Simulation summary

| Formula | Space group | Functional | Remark | Energy of mixing from PdCuSi4 and PdCuGe4 in the R-3m structure [meV/atom] |
|---|---|---|---|---|
| PdCuSi2Ge2 | R3m | PET-OMat-S (machine-learned potential) | doubtful: the cell and its end members may not have kept one structure | 22.98 |